Simulation summary

Compound & Space group & Case & Theory & Result \\
\hline
LuScTa2O8 & P2 & -0.75% biaxial strain in the (100) plane & MACE-MPA-0 (machine-learned potential) & E(ε) − E(0) 0.874 meV per atom; average in-plane stress (σxx + σyy)/2 (tensile > 0) -1.515 GPa \\
Pt3AgZn2 & P4/mmm & - & PBEsol & bulk modulus K 198 GPa \\
La2Mn2Al2C & C2/m & - & MACE-MPA-0 (machine-learned potential) & lowest ω_opt(Γ) (< 0 if imaginary) 85.67 cm-1 \\
Ga2Br3I3 & P-6 & at 3 GPa & LDA & V/N 29 Å³ per atom \\